DD-PBE0 on HSE06 geometries predicts that interstitial Fe in zinc-blende GaAs [F-43m] (charge +2, spin 2, about C3v symmetry, nucleus: As with 4 Ga at 2.51 to 2.52 Å and 1 Fe at 2.61 Å, 2.61 Å from the atom with the most spin) (remark: rough, as it's sensitive to the k-mesh) has a quadrupole coupling eQVzz/h of ⁷⁵As of -5.08 MHz.